DFT results

With PBEsol, we obtain for the (001) Cr3Co surface [Cmcm] (4.0 Å film) (remark: doubtful) a work function of 4.85 eV.

With r²SCAN-L, we obtain for a neutral Nb antisite on the W site in NbWS3Te [Pm] (36-atom cell) a density of states within about 0.4 eV of the Fermi level of 0.500 states/eV per atom.

With EV93, we obtain for the (110) ScAuCuGa surface [F-43m] (6.7 Å film) a work function of 3.54 eV.

Calculations on MoAlN2 [P3m1] with PBEsol+DMFT yield a largest lasting moment of a d shell in the paramagnet of 0.284 μB and a largest instantaneous moment of a d shell of 1.786 μB.

With r²SCAN+SOC, we obtain for the (110) La2AsTe surface [P4/mmm] (12.5 Å film) a work function of 2.81 eV.

With HSE06, we obtain for Zn3CdSSe2Te [Ima2] an energy of formation of -0.75 eV per atom.

With r2SCAN, we obtain for Fe4Co4Si3Ge [Pm] a net moment of 1.18 μB per atom.

Calculations on CsCo2S2 [I4/mmm] with HSE06 yield a theoretical band gap of 0.00 eV.

With HSE06, we obtain for the (101) TiTaSi surface [P4/nmm] (9.6 Å film) a density of states within about 0.2 eV of the Fermi level of 0.618 states/eV per atom.

With PBEsol, we obtain for WMo2VTe8 [P1] a density of states within about 0.4 eV of the Fermi level of 0.440 states/eV per atom and a largest spin moment on one atom of 0.000 μB.

Calculations on Mn2Pt10AsP [I4/mmm] with HSE06 (remark: doubtful: it includes the strain energy of another functional's geometry) yield an energy of mixing from MnPt5P and MnPt5As in the P4/mmm structure of 5.106 meV/atom.

Calculations on Pt replacing Cu (next to 4 Al, 1 Cu and 3 Ni) in Ni3Cu3Al2 [R3m] (1 in 12) with r²SCAN+SOC (remark: doubtful: it includes the strain energy of another functional's geometry) yield a substitution energy of -0.87 eV.

Calculations on Cd9Al2Zn13O24 [P3] (far pair) with r2SCAN (remark: doubtful: the reference from which the result counts may be unsound) yield an interaction energy of the pair (negative for attraction) of 1.151 eV.

Calculations on a neutral Ca monovacancy in Ca2YAu3 [Cmmm] (24-atom cell, from the pure elements) with HSE06 (remark: doubtful: it includes the strain energy of another functional's geometry) yield a defect formation energy of 1.47 eV.

Calculations on a neutral Ti vacancy in Ti2RuPt5 [Pbam] (32-atom cell) with HSE06 yield a density of states within about 0.4 eV of the Fermi level of 0.458 states/eV per atom.

Calculations on MnAlSi [Pnma] with PET-OMat-S (machine-learned potential) yield a bulk modulus of 183 GPa.

Calculations on an ultrathin sheet of ruthenium diselenide (RuSe2) [C2/m] (2 layers) with r²SCAN+D3(BJ) yield an ionization potential of 5.06 eV.

With PBEsol, we obtain for Ta replacing Mo in W6Mo [Fmmm] (25% Ta) a density of states within about 0.4 eV of the Fermi level of 0.471 states/eV per atom.

With vdW-DF-cx, we obtain for the (110) Y3Zn2Al3 surface [Cmcm] (8.1 Å film) a density of states within about 0.2 eV of the Fermi level of 0.798 states/eV per atom.

Calculations on Se replacing O (site 3 of 3) in Ba2LaRuO6 [P-1] (1 in 24) with r²SCAN+D3(BJ)-ATM (remark: not the ground state) yield a net spin moment of the cell of 12 μB and a largest spin moment on one atom of 1.806 μB.

Calculations on In2VO5 [Cmcm] with PBEsol yield an energy of formation of -1.83 eV per atom.

With AM05, we obtain for the (110) Na2AgCl3 surface [I4/mmm] (11.1 Å film) a theoretical smallest direct gap of 2.881 eV.

Calculations on the (11-20) Mg4Ag3Sn surface [R-3m] (11.8 Å film) with LDA yield a density of states within about 0.2 eV of the Fermi level of 0.369 states/eV per atom.

Calculations on a neutral Cu-on-Mg antisite (next to 12 Cu, 1 In and 3 Mg) in Mg3Cu8In [Cm] (36-atom cell, from the pure elements) with HSE06 (remark: doubtful: it includes the strain energy of another functional's geometry) yield a defect formation energy of 0.67 eV.

With LDA, we obtain for an ultrathin sheet of SnZrO3 [R-3] (2 layers) an electron affinity of 2.92 eV.

Calculations on P replacing S (site 1 of 4) in Mo4S4Se3Te [P1] (1 in 8) with r²SCAN+D3(BJ) yield a theoretical gap between filled and empty levels of 0.000 eV.

Calculations on the (11-20) surface of Sc2Zr3Zn2 [R3m] (4.8 Å film) with r²SCAN+SOC yield a work function of 3.64 eV.

With SevenNet-l3i5 (machine-learned potential), we obtain for Zr4Pt2NiPd [Pm] a bulk modulus of 144 GPa.

Calculations on Li substituting for Cu (site 3 of 8) in PdCu19 [P4/mmm] (5.26% Li) with MS-PBEl yield a density of states within about 0.4 eV of the Fermi level of 0.315 states/eV per atom.

With PET-OMat-S (machine-learned potential), we obtain for Ni7In3 [C2/m] a bulk modulus of 145 GPa.

Calculations on Si replacing Ga in In3GaBi4 [P-43m] (1 in 4) with AM05 yield a density of states within about 0.4 eV of the Fermi level of 0.465 states/eV per atom.

With r2SCAN, we obtain for a neutral N antisite on the Si site in Ti4AuSiN2 [P-6m2] (32-atom cell, from the pure elements) a defect formation energy of 0.79 eV.